First-principles data

orthorhombic Fe$_2$(O$_2$)F$_5$ (Imma, #74) by r2SCAN+U -> ⟨V$_{Bader}$⟩(Fe) 8.2 Å³, ⟨V$_{Bader}$⟩(O) 12.4 Å³, ⟨V$_{Bader}$⟩(F) 14.2 Å³
tetragonal Ba$_{11}$Sr$_4$ (P4$_2$/mnm, #136) by r²SCAN -> ⟨V$_{Bader}$⟩(Ba) 62.8 Å³, ⟨V$_{Bader}$⟩(Sr) 72.2 Å³
orthorhombic SrIrAl$_2$ (Cmcm, #63) by r²SCAN -> ⟨V$_{Bader}$⟩(Sr) 20.5 Å³, ⟨V$_{Bader}$⟩(Ir) 41.5 Å³, ⟨V$_{Bader}$⟩(Al) 13.4 Å³
orthorhombic MgAg$_2$Au$_2$Ga (Pmc2$_1$, #26) by r²SCAN -> ⟨V$_{Bader}$⟩(Mg) 5.9 Å³, ⟨V$_{Bader}$⟩(Ag) 17.7 Å³, ⟨V$_{Bader}$⟩(Au) 24.9 Å³, ⟨V$_{Bader}$⟩(Ga) 14.4 Å³